First-principles data

formula, symmetry, system, theory, remark, result
ScPd6Ga2, C2/m, "(110) surface, 7.7 Å film", r2SCAN+D3(BJ), -, E_vac − EF 4.6 eV
La2H5 (110) surface, I41/amd, 3.9 Å thin film, DFT-PBEsol, -, E_vac − EF 2.1 eV
Ca2Pd3Zn, R-3m, "yttrium atom occupying a calcium lattice site (YCa), 1 in every 8 substituted", DFT-PBEsol, -, "near-Fermi-level density of states (DOS, window half-width ≈ 0.4 eV) 0.371 states/eV per atom"
MoRuAl4, Cmmm, -, DFT (LDA), -, "near-Fermi-level density of states (DOS, window half-width ≈ 0.2 eV) 0.908 states/eV per atom"
Cs2Na3LiAs2, Pm, "K substituting for Na (next to 3 As, 1 Li and 2 Na), 1 in 12", DFT-PBEsol, -, energy of substitution 0.2 eV
LaRu2Ga3, P6/mmm, "neutral lanthanum vacancy (VLa), 36 atoms per supercell", TM, -, "near-Fermi-level density of states (DOS, window half-width ≈ 0.4 eV) 0.787 states/eV per atom"
Hf4Zr3C7, R-3m, "neutral zirconium vacancy (VZr) (site 1 of 2), 42 atoms per supercell", DFT-PBEsol, -, "near-Fermi-level density of states (DOS, window half-width ≈ 0.4 eV) 0.276 states/eV per atom"
Ti2IrO5, C2/m, -, DFT-HSE06, -, "near-Fermi-level density of states (DOS, window half-width ≈ 0.4 eV) 0.155 states/eV per atom; electron spin polarization in an energy window around EF 99.75 %; largest local spin magnetic moment μ_spin 0.466 Bohr magnetons"
Sr2IrPtSn4, Amm2, -, SevenNet-l3i5 (machine-learned potential), -, "modulus of rigidity (Hill average) 15.39 GPa; Hill-averaged Young's modulus 42.10 GPa; Poisson's ratio (Hill) 0.367; vL (polycrystal) 2.939 km/s; speed of sound (shear waves, polycrystal) 1.346 km/s; θD from elastic constants 153.7 K"
LaSnO, P4/nmm, "nitrogen atom occupying an oxygen lattice site (NO), 1 in every 8 substituted", HSE12s, doubtful, "near-Fermi-level density of states (DOS, window half-width ≈ 0.4 eV) 0.258 states/eV per atom"
Ta12Sn3Au, Fm-3, -, DFT-r2SCAN, -, formation energy from the elements -0.1 eV/atom
MgCdHg6Se8, Amm2, "neutral selenium vacancy (VSe) (next to 1 Cd and 3 Hg), 32 atoms per supercell", PBE0, -, calculated largest gap near EF 1.574 eV; calculated energy gap between occupied and unoccupied states 1.574 eV